Task: estimate the r2SCAN result for the (100) face of Hf2ZrSi2 (space group P4/mbm, #127).
Answer: E_vac − EF 3.69 eV